Formula	Space group	Functional	Result
hexagonal BiSF	#186	rev-vdW-DF2	theoretical E_g 1.7 eV
tetragonal Sc5RhAu4	#123	OFR2	average DOS within approximately ±0.2 eV of the Fermi level 0.676 states/eV per atom
Au12Zn3Sn	P4/mmm	DFT-PBEsol	average DOS within approximately ±0.4 eV of the Fermi level 0.335 states/eV per atom
rhombohedral In4AuSb5	#166	DFT-r2SCAN	ΔE_f 0.0 eV atom⁻¹